| Compound | Space group | Theory | Remark | Energy of CH4's fragments side by side by a learned potential, which relaxed the structures [eV] |
|---|---|---|---|---|
| NiAsP(110) surface | Pmn21 | PET-MAD, on structures that it relaxed and DFT didn't | on (110), nearest to Ni and P | 0.27 |